Computed values

RPBE ΔSCF on r²SCAN+rVV10 geometries run on adsorbate-free Cu(111), surface Cu atom (bonded to 9 Cu, and to O of the adsorbate; 0.1 Å above the adsorbate-free surface's top heavy atom; one of 2 alike) beside the adsorbed product of the step Cu(acac)2 → Cu(acac)* + acac*, coverage 1.14 per nm² (remark: its lab check passed, but had no case like this; the product may have lower forms) finished: core-level Cu 2p3/2 binding energy (from the Fermi level, calibrated to one measured line) = 932.40 eV, core-level Cu 2p3/2 binding-energy shift (relative to the substrate's own line) = -0.41 eV